Calculated properties

- Pt2Ti2GeSi (No. 160): GGA-PBEsol direction-averaged hole mass mh (harmonic mean) 0.698 m0, GH 68.83 GPa, isotropic Young's modulus in the Voigt–Reuss–Hill (VRH) scheme 182.3 GPa, C11 278.8 GPa, C12 127.8 GPa
- BiSnSbTe4 (No. 160), 2D form, 1 layer thick: r2SCAN+rVV10 direction-averaged hole mass mh (harmonic mean) 0.180 m0
- GaAlY2O6 (No. 148): GGA-PBEsol direction-averaged hole mass mh (harmonic mean) 1.049 m0
- SnGeSi2O8 (No. 1): GGA-PBEsol (remark: doubtful) direction-averaged hole mass mh (harmonic mean) 3.289 m0
- SnSi2C3 (Cmc21): PBE+D3 direction-averaged hole mass mh (harmonic mean) 0.628 m0
- Zr2YLaO7 (No. 74): GGA-PBE (remark: doubtful) direction-averaged hole mass mh (harmonic mean) 0.887 m0
- BiSb3STeSe4 (No. 8): PBE+D3 (remark: doubtful: the gap is so narrow that the bands may be inverted) direction-averaged hole mass mh (harmonic mean) 0.527 m0
- K4HfZrF12 (C2): GGA-PBEsol (remark: doubtful) direction-averaged hole mass mh (harmonic mean) 7.853 m0
- Mo3SeS5 (No. 8): vdW-DF-cx direction-averaged hole mass mh (harmonic mean) 0.723 m0
- InZnScO4 (No. 160): GGA-PBE direction-averaged hole mass mh (harmonic mean) 2.043 m0
- Mo3S4SeTe (No. 8), 2D form, number of layers: 2: PBE+D3(BJ) direction-averaged hole mass mh (harmonic mean) 1.516 m0
- 2H-MoTe2 (P63/mmc), sheet, 1 layer: GGA-PBE direction-averaged hole mass mh (harmonic mean) 0.700 m0
- Co2NbScSb2 (No. 160): LDA (remark: doubtful) direction-averaged hole mass mh (harmonic mean) 1.161 m0
- MgZn2S2Se (P3m1): PW91 direction-averaged hole mass mh (harmonic mean) 0.503 m0
- Zr3Ge3N8 (C2): GGA-PBEsol direction-averaged hole mass mh (harmonic mean) 0.942 m0
- Sn2HfS6 (No. 12), 2D form, 1 layer thick: PBE+D3(BJ) direction-averaged hole mass mh (harmonic mean) 0.377 m0